Formula & Case & Functional & Distance from the Mo solute to the nearest Ir atom [Å] & Bader charge of the Mo solute [e] & Mo solute Voronoi volume [Å3] \\
\hline
Mo impurity at the Σ5 (210)[001] symmetric tilt grain boundary in face-centered cubic Ir & ground-state solute position, one solute per 0.83 nm² of boundary & r2SCAN & 2.59 & 1.23 & 14.1 \\